MgZn5O6 in R3, Li substituting for Zn (site 1 of 3), 1 in 20 by PBE+D3(BJ) (remark: doubtful: it includes the strain energy of another functional's geometry) -> substitution energy 0.70 eV
monoclinic Zr$_2$HfGeO$_8$ in Pm, Ga at the Zr position (site 1 of 2), 1 of 4 replaced by MACE-MPA-0 (machine-learned potential) (remark: doubtful) -> substitution energy 5.92 eV
rhombohedral Cu$_3$AgO$_2$ in R$\bar{3}$m, neutral H interstitial defect, 24 atoms/cell by optB88-vdW -> calculated widest gap near the Fermi level 0.598 eV, calculated gap between filled and empty levels 0.000 eV
trigonal Al$_2$Zr$_4$CN in P$\bar{3}$m1, B at the C position, 1 of 4 replaced by DFT-PBEsol -> density of states within about 0.4 eV of the Fermi level 0.393 states/eV per atom
beta-H$_2$CdO$_2$, neutral Cd vacancy, 45-atom supercell, -1.6% in-plane biaxial strain, (0001)-oriented in the ordered crystal's frame, pure-element reservoirs by PBE+D3(BJ) -> defect formation energy 4.38 eV
orthorhombic CuAu in Pmmn, (100) surface, slab thickness = 4.2 Å by DFT-PBEsol -> work function 4.90 eV
orthorhombic VNb$_3$O$_8$ in Immm by LAK -> density of states within about 0.4 eV of the Fermi level 0.228 states/eV per atom, spin polarisation near the Fermi level 74.40 %, largest spin moment on one atom 2.192 μB
tetragonal SnSi$_2$Ge$_3$ in I$\bar{4}$m2 by PET-MAD-S 1.6 (machine-learned potential) -> energy of formation 0.06 eV per atom
rhombohedral NiFe$_5$ in R$\bar{3}$m by DFT-PBE -> density of states within about 0.2 eV of the Fermi level 0.938 states/eV per atom, spin polarisation near the Fermi level -48.27 %, largest spin moment on one atom 2.806 μB
rhombohedral FeNi in R$\bar{3}$m, Al at the Ni position, 1 of 16 replaced by DFT-PBEsol -> lattice constant a 2.475 Å, lattice constant c 12.25 Å, mean distance from the doped site to its 12 nearest neighbours 2.509 Å, change in volume per atom 0.615 %
rhombohedral Zr$_3$Ge$_3$N$_8$ in R3, neutral N vacancy (next to 3 Ge), 28 atoms/cell by revTPSS (remark: doubtful) -> net spin moment of the cell 0.016 μB, largest spin moment on one atom 0.001 μB
trigonal Ge$_4$SiC$_3$ in P3m1 by DFT-PBE -> volume 14.5 Å³ per atom